Calculated properties

| Formula | Space group | System | Theory | Remark | Result | experiment |
|---|---|---|---|---|---|---|
| VMo2S4 | P-1 | vanadium-site Ti, 1 out of 4 | PBEsol+DMFT | - | largest local d moment surviving at long times in the paramagnet 2.154 μB; largest instantaneous d-shell magnetic moment 2.581 μB | - |
| Cd3SSeTe | P63mc | - | HSE06 | - | volume per atom 29.8 Å^3/atom | - |
| Mg2InCr3S8 | R-3m | - | PBE0-1/3 | not the ground state | calculated widest gap in the density of states around E_F 3.645 eV; calculated HOMO-LUMO energy gap ΔE_HL 3.645 eV; largest local magnetic moment (spin contribution) 3.012 μB | - |
| Cs2NiPo2 | Immm | - | r²SCAN | - | volume per atom 40.1 Å^3/atom | - |
| La2Pt2Pd4B | I4/mmm | neutral native La interstitial, 36-site supercell | r²SCAN | - | displacement d_max of the most displaced host atom 2.138 Å | - |
| ScRu2Bi | Fm-3m | - | r²SCAN | - | DOS near E_F (about ±0.2 eV) 0.165 states/eV per atom | - |
| SbVS4 | C2/m | 2D slab, 1L nanosheet | r2SCAN+D3(BJ) | - | cleavage energy E_cl 0.34 J/m² | - |
| NbPd6Zn | P4/mmm | neutral vacant Nb site, 32-site supercell | PBEsol | - | DOS near E_F (about ±0.4 eV) 0.784 states/eV per atom | - |
| MoRh8 | I4/mmm | - | PBEsol | - | DOS near E_F (about ±0.4 eV) 1.014 states/eV per atom | - |
| AuIn2 | Fm-3m | Cr substituting for Au, 1 in 8 | AM05 | doubtful: it includes the strain energy of another functional's geometry | substitution energy E_sub 2.14 eV | - |
| V5Ru6Si | Cmmm | - | MACE-MPA-0 (machine-learned potential) | - | frequency of the lowest Γ-point optical mode (negative values denote imaginary frequencies) 81.02 cm^-1 | - |
| Ti3PdPt2In3 | P-6 | - | PBEsol | - | magnetic moment 0.12 μB/atom | - |
| Ga3P2As | P63mc | Ga-site Hg (next to 1 As and 3 P), 1 out of 24 | PBEsol | doubtful: the moment doesn't fit the electron count, so bands are partly filled on this k-mesh | calculated widest gap in the density of states around E_F 0.754 eV; calculated HOMO-LUMO energy gap ΔE_HL 0.000 eV | - |
| Mg2Al2Se3Te2 | P-3m1 | 2D slab, 1L nanosheet | HISS | - | calculated bandgap energy 3.17 eV | - |
| cubic ZrV2O7 | Pa-3 | Zr-site Ti, 1 out of 4 | HSE06 | - | calculated widest gap in the density of states around E_F 3.772 eV; calculated HOMO-LUMO energy gap ΔE_HL 3.772 eV | undoped ZrV2O7 (Pa-3): optical gap = 2.05 eV (ceramic, 298 K, UV-vis absorption) |
| SnPtS2Se2 | Cm | 2D slab, 1L nanosheet | r2SCAN+D3(BJ)-ATM+SOC | doubtful: it includes the strain energy of another functional's geometry | E_f -0.43 eV atom⁻¹ | - |
| Co3RhPt2Al8 | Cm | - | SevenNet-l3i5 (machine-learned potential) | - | volume per atom 14.0 Å^3/atom | - |
| Y3PO3 | P-1 | neutral P vacancy, 28-atom cell | r²SCAN | - | total spin magnetic moment of the cell 1 μB; largest local magnetic moment (spin contribution) 0.055 μB | - |
| BaMg2S3 | Immm | neutral Ba vacancy, 30-atom cell | HSE06 | - | calculated widest gap in the density of states around E_F 3.202 eV; calculated HOMO-LUMO energy gap ΔE_HL 0.000 eV; largest local magnetic moment (spin contribution) 0.241 μB | - |
| Si4C3Ge | Pmc21 | (010) surface plane, film 11.3 angstroms in thickness | PBEsol | - | surface energy σ 1.55 J/m² | - |
| TiRhCoZn | F-43m | neutral Rh antisite on the Co site, 32-site supercell | r²SCAN | - | DOS near E_F (about ±0.4 eV) 0.260 states/eV per atom | - |
| TiAl6 | C2/m | neutral vacant Al site (next to 12 Al), 56-site supercell | vdW-DF-C09 | - | DOS near E_F (about ±0.4 eV) 0.640 states/eV per atom | - |
| Ba2CN2I2 | C2/m | - | PET-OMAD-S (machine-learned potential) | - | volume per atom 28.9 Å^3/atom | - |
| HfZr5In6 | Immm | - | MACE-MPA-0 (machine-learned potential) | - | G_Hill 48.33 GPa; E_Hill 125.4 GPa; polycrystalline Poisson's ratio ν (Hill average) 0.297; polycrystalline longitudinal elastic wave velocity v_l 4.494 km/s; shear sound speed (polycrystalline) 2.415 km/s; θ_D^el 286.1 K | - |
| WSTe | P1 | Sb substituting for Te (site 1 of 4), 1 in 8 | rVV10 | doubtful: it relaxed to a cell whose proportions differ from the given one's by over 8% | substitution energy E_sub 0.92 eV | - |
| MnCo2Al3 | P4/mmm | (110) surface plane, film 4.0 angstroms in thickness | PBEsol | - | DOS near E_F (about ±0.2 eV) 1.083 states/eV per atom; spin polarisation in the vicinity of the Fermi level -24.73 %; largest local magnetic moment (spin contribution) 2.987 μB | - |
| ZrRhCuIn | F-43m | (110) surface, 11.3 Å film | r²SCAN | - | DOS near E_F (about ±0.2 eV) 0.619 states/eV per atom | - |
| ZrNi4Ag | F-43m | neutral vacant Ag site, 24-site supercell | r²SCAN | - | DOS near E_F (about ±0.4 eV) 0.755 states/eV per atom | - |
| Ag4Zn8Ga | Pmm2 | - | HSE06 | - | E_f -0.01 eV atom⁻¹ | - |
| PtBiSe | Pmn21 | - | PBEsol | - | volume per atom 23.3 Å^3/atom | - |
| Mo2VSnS8 | P3m1 | - | HSE06 | - | DOS near E_F (about ±0.4 eV) 0.064 states/eV per atom; spin polarisation in the vicinity of the Fermi level 28.47 %; largest local magnetic moment (spin contribution) 1.173 μB | - |
| InAl4N2P3 | R3m | (11-20) surface plane, film 3.6 angstroms in thickness | r2SCAN+rVV10 | - | ionization energy 5.76 eV | - |